Simulation summary

Compound & Case & Functional & Remark & log10 of that cell's dilute-gas permeability in mol/(m s Pa) at 25 °C & log10 of that cell's dilute-gas permeability in mol/(m s Pa) at 200 °C & log10 of that cell's dilute-gas permeability in mol/(m s Pa) at 400 °C & log10 of that cell's dilute-gas permeability in mol/(m s Pa) at 900 °C \\
\hline
amorphous SiO2 of low density & one CH4 molecule, at one cell's bottleneck, in a ring of 9 Si and 9 O atoms, centred 2.6 Å from the nearest atom of the undisturbed glass, closest contact H to O 2.38 Å & transition-state theory on r²SCAN+rVV10 & not checked against measurements; the glass is a bond-switching model; uncertain by an order of magnitude or more; a real film may be far more permeable & -18.7 & -17.0 & -16.0 & -14.9 \\